Computed values

| compound | space group | functional | result |
|---|---|---|---|
| MoBi2O6 | #61 | DFT (r2SCAN) | minimum Mo–O interatomic distance 1.88 angstrom; minimum Bi–O interatomic distance 2.20 angstrom |
| ZnMoHf2 | #123 | DFT (r2SCAN) | 5d orbital population per Hf atom (occupied states) 3.2; band center ε_5d − E_F of occupied Hf states -1.77 eV; 4d orbital population per Mo atom (occupied states) 5.6; band center ε_4d − E_F of occupied Mo states -1.44 eV; 3d orbital population per Zn atom (occupied states) 9.9; band center ε_3d − E_F of occupied Zn states -7.22 eV |
| Cr4InMnSe8 | #216 | DFT (r2SCAN) | band center ε_3d − E_F of occupied Cr states -3.00 eV; 4p orbital population per Se atom (occupied states) 4.7; band center ε_4p − E_F of occupied Se states -3.92 eV |
| Sn2Au7AgSb2 | #139 | DFT (r2SCAN) | K_0 80 GPa |
| Tl2CsSbBr6 | #146 | r2SCAN+rVV10 | in-plane (ab) hole effective mass 2.4 m_e; hole effective mass along c 8.7 m_e |
| ZnNi3Zr2 | #194 | DFT (r2SCAN) | width of the photon-energy range with hyperbolic dispersion 0.00 eV; average interband contribution to Im(ε) in the 800–2500 nm range 54 |
| Pd3ZnAg4O8 | #12 | DFT (r2SCAN) | V/N 13.1 Å^3/atom |
| NpNiRa2O6 | #225 | r2SCAN+U | 3d orbital population per Ni atom (occupied states) 8.2; occupied Ni 3d band center relative to the valence band maximum -2.83 eV; 6d orbital population per Np atom (occupied states) 1.8; occupied Np 6d band center relative to the valence band maximum -3.33 eV; 5f orbital population per Np atom (occupied states) 3.6; occupied Np 5f band center relative to the valence band maximum -1.52 eV |
| Ga2Au5Sr | #71 | DFT (r2SCAN) | real part ε_1 of the complex permittivity for 633 nm light -13; imaginary permittivity ε″ at 633 nm 18 |
| CdAcSbO | #129 | DFT (r2SCAN) | formation energy -1.94 eV atom⁻¹ |
| Tl2Au | #140 | DFT (r2SCAN) | density of states at the Fermi level 0.34 per eV per atom |
| C14H10AgN5O3S2 | P2/c | r2SCAN+rVV10 | formation energy 0.01 eV atom⁻¹ |
| MoW3Se4S4 | #187 | r2SCAN+rVV10 shifted to the HSE06 gap | RI at 589 nm (polarization ⊥ c) 4.67; refractive index along the c axis at 589 nm 3.26 |
| AgMg2Ca3 | #123 | DFT (r2SCAN) | formation energy -0.14 eV atom⁻¹ |
| Sr5CaZn4 | P4/mmm | DFT (r2SCAN) | Drude plasma frequency 3.64 eV; square root of the mean-square Fermi velocity 4.60 ×10⁵ m/s; ρ·λ 19.5 ×10⁻¹⁶ Ω m²; lowest plasma frequency ω_p 3.07 eV; ω_p,max 3.90 eV; product of bulk resistivity and mean free path (ρ_0λ) along the optimal axis 16.8 ×10⁻¹⁶ Ω m² |
| Eu2AtBr3 | P63mc | r2SCAN+rVV10 | 5d orbital population per Eu atom (occupied states) 1.2; 4f orbital population per Eu atom (occupied states) 7.0; occupied Eu 4f band center relative to the valence band maximum -0.18 eV; 6p orbital population per At atom (occupied states) 5.2; occupied At 6p band center relative to the valence band maximum -3.32 eV; 4p orbital population per Br atom (occupied states) 5.4 |
| TaAcSr2O6 | #14 | DFT (r2SCAN) | average net Bader charge per Sr atom 1.61 e; average net Bader charge per Ac atom 2.24 e; average net Bader charge per Ta atom 3.01 e; average net Bader charge per O atom -1.41 e |
| K2PuO2Cl4 | C2/m | r2SCAN+rVV10 | Pu magnetic moment 1.62 μB; O magnetic moment -0.10 μB |
| TiTa2VC4 | P2/m | r2SCAN + SOC | V orbital magnetic moment (spin quantization axis along b) 0.002 μB; m_orb(V) for M ∥ [0.07 0 1] 0.001 μB |
| Zn2Y6Sb | #71 | DFT (r2SCAN) | absorption cross section per unit volume of a small sphere in water from 400 to 700 nm 23 μm²/μm³; absorption cross section per unit volume of a small sphere in water from 700 to 1350 nm 6.2 μm²/μm³ |
| Cu10ScSr | #47 | DFT (r2SCAN) | ρλ along the worst axis 17.6 ×10⁻¹⁶ Ω m² |
| MnZnAc2O6 | #12 | hybrid DFT (HSE06) | maximum absolute site-projected moment within Mn spheres 2.63 μB |
| TcRb3N3 | #14 | DFT (r2SCAN) | m_e* (22° from [101]) 2.2 m_e; [10−1]-direction electron mass 4.4 m_e; electron effective mass along the b axis 4.8 m_e |
| Na2ThTeO6 | R-3 | DFT (r2SCAN) | minimum Te–O interatomic distance 1.93 angstrom; minimum Th–O interatomic distance 2.29 angstrom; minimum Na–O interatomic distance 2.39 angstrom |